Calculated properties

A neutral Ga-on-Ru antisite defect (Ga_Ru) in Ga3 Pt1 Ru2 in P4/mmm (calculated in a cell of 24 atoms) was studied in r²SCAN, where its density of states within about 0.4 eV of the Fermi level equals 0.290 states/eV per atom.
A neutral Ta-on-Nb antisite defect (Ta_Nb) in Mo2 Nb2 Si10 Ta1 in Fmmm (calculated in a cell of 45 atoms) was studied in HSE, where its density of states within about 0.4 eV of the Fermi level equals 0.224 states/eV per atom.
Within TM, Mo2 Ti1 V5 in I4/mmm is found to have a density of states within about 0.4 eV of the Fermi level of 1.441 states/eV per atom.
Mn4LiCo7Si4 in Amm2 (middle pair) was studied in HSE, where its density of states within about 0.4 eV of the Fermi level equals 0.204 states/eV per atom, its spin polarisation near the Fermi level equals 38.13 %, its net spin moment of the cell equals 43.98 μB and its largest spin moment on one atom equals 3.700 μB.
Fe5 Mn1 Pd1 Pt1 in Amm2 was studied in GGA-PBEsol, where its density of states within about 0.4 eV of the Fermi level equals 0.952 states/eV per atom, its spin polarisation near the Fermi level equals -28.98 % and its largest spin moment on one atom equals 3.263 μB.
Ag substituting for Pd (next to 2 Co and 10 Pd) in CoPd7 in Fm-3m (1 in 28) was studied in r²SCAN, where its density of states within about 0.4 eV of the Fermi level equals 0.932 states/eV per atom, its spin polarisation near the Fermi level equals -42.50 %, its net spin moment of the cell equals 19.21 μB and its largest spin moment on one atom equals 2.402 μB.
A Sb dopant on a Se site (Sb_Se) in As2 Se1 Si1 Y4 in I-4m2 (on 1 of 8 sublattice sites) was studied in HSE, where its density of states within about 0.4 eV of the Fermi level equals 0.172 states/eV per atom.
Ir1 Nb2 Si2 in C2/m was studied in optB88-vdW, where its density of states within about 0.4 eV of the Fermi level equals 0.490 states/eV per atom.
A Cu dopant on a Pd site (Cu_Pd) (12-fold site) in Pd5 Si1 Y1 in P4/mmm (on 1 of 20 sublattice sites) was studied in HISS, where its density of states within about 0.4 eV of the Fermi level equals 0.145 states/eV per atom.
Within DFT-LDA, C5 Mo1 W4 in P-6m2 is found to have a density of states within about 0.4 eV of the Fermi level of 0.177 states/eV per atom.
A La dopant on a Sr site (La_Sr) (site 2 of 2) in Ba1 Cu1 Sr2 in R3m (on 1 of 14 sublattice sites) was studied in HSEsol, where its density of states within about 0.4 eV of the Fermi level equals 0.896 states/eV per atom.
A neutral Fe-site vacancy (V_Fe) in Fe1 O6 Sb2 in P4_2/mnm (calculated in a cell of 36 atoms) was studied in GGA-PBEsol, where its density of states within about 0.4 eV of the Fermi level equals 0.151 states/eV per atom, its spin polarisation near the Fermi level equals -87.65 %, its net spin moment of the cell equals 14.03 μB and its largest spin moment on one atom equals 3.811 μB.
Within AM05, Ga substituting for B in Pt3B2 in R-3c (1 in 16) is found to have a density of states within about 0.4 eV of the Fermi level of 0.160 states/eV per atom.
Within HSE, a Cl dopant on a B site (Cl_B) (site 2 of 2) in β-molybdenum diboride (on 1 of 16 sublattice sites) is found to have a density of states within about 0.4 eV of the Fermi level of 0.210 states/eV per atom.
Within r²SCAN, a Pb dopant on an Ag site (Pb_Ag) in Ag2 Au1 In1 in I4/mmm (on 1 of 18 sublattice sites) is found to have a density of states within about 0.4 eV of the Fermi level of 0.276 states/eV per atom.
Within PBEsol+SOC, Ni1 Rh3 Zn4 in P4/mmm is found to have a density of states within about 0.4 eV of the Fermi level of 0.707 states/eV per atom.
Within r²SCAN, an As dopant on a Si site (As_Si) (site 2 of 4) in Hf1 Mo3 Si8 Ti4 in Pmm2 (on 1 of 16 sublattice sites) is found to have a density of states within about 0.4 eV of the Fermi level of 0.539 states/eV per atom.
A neutral Pd-site vacancy (V_Pd) in Pd2 Pt3 Zn4 in P-3m1 (calculated in a cell of 36 atoms) was studied in TM, where its density of states within about 0.4 eV of the Fermi level equals 0.322 states/eV per atom.
Ag1 Al6 Ga4 Li6 Pd1 in P-62m was studied in optB88-vdW, where its density of states within about 0.4 eV of the Fermi level equals 0.284 states/eV per atom.
Within r²SCAN, Be1 Cu2 Ge1 Se3 Te1 in Cm is found to have a density of states within about 0.4 eV of the Fermi level of 0.150 states/eV per atom.
Within GGA-PBEsol, an Ag dopant on a Pd site (Ag_Pd) in Pd2 Sn3 in P6_3/mmc (on 1 of 12 sublattice sites) is found to have a density of states within about 0.4 eV of the Fermi level of 0.356 states/eV per atom.
CrB-type nickel monoboride was studied in PBEsol+U, where its density of states within about 0.4 eV of the Fermi level equals 0.263 states/eV per atom.
Within SOGGA11, Pb substituting for Bi in Ba5Bi3 in P63/mcm (1 in 12) is found to have a density of states within about 0.4 eV of the Fermi level of 0.462 states/eV per atom.
Bi2 Fe1 Sc3 Zr3 in P-62m was studied in HSE, where its density of states within about 0.4 eV of the Fermi level equals 0.889 states/eV per atom.
Within WC, a Hf dopant on a Sc site (Hf_Sc) in Ag1 Sc1 Zn2 in Fm-3m (on 1 of 8 sublattice sites) is found to have a density of states within about 0.4 eV of the Fermi level of 0.370 states/eV per atom.
Ru2PtCuAl2 in Cmmm was studied in rev-vdW-DF2, where its density of states within about 0.4 eV of the Fermi level equals 0.796 states/eV per atom.
Within r²SCAN, a Rh dopant on a Nb site (Rh_Nb) in L10 NbIr (12.5% Rh substitution) is found to have a density of states within about 0.4 eV of the Fermi level of 0.746 states/eV per atom.
Ni1 Te5 in P2/m was studied in r²SCAN, where its density of states within about 0.4 eV of the Fermi level equals 0.435 states/eV per atom.
Within HSE, As1 Te2 Y3 in P-3m1 is found to have a density of states within about 0.4 eV of the Fermi level of 0.419 states/eV per atom.
A Pt dopant on a Fe site (Pt_Fe) in D019 Fe3Ga (5.56% Pt substitution) was studied in HSE, where its density of states within about 0.4 eV of the Fermi level equals 0.328 states/eV per atom, its spin polarisation near the Fermi level equals -32.70 %, its net spin moment of the cell equals 48.86 μB and its largest spin moment on one atom equals 3.110 μB.
An Al dopant on a Ge site (Al_Ge) (8-fold site) in Ge9 Pd25 in P-3 (on 1 of 9 sublattice sites) was studied in GGA-PBEsol, where its density of states within about 0.4 eV of the Fermi level equals 0.444 states/eV per atom.
Within r2SCAN+SOC, Zr2Sc16As6P9S3 in P1 (close pair) is found to have a density of states within about 0.4 eV of the Fermi level of 0.253 states/eV per atom.